DFT results

Task: estimate the HSE06 hybrid DFT result for La6MoO12 (space group R-3, rhombohedral) (at 8 GPa).
Answer: theoretical band gap 3.7 eV

Task: estimate the optPBE-vdW result for W2IrNi (space group Pmmm).
Answer: theoretical band gap 0.0 eV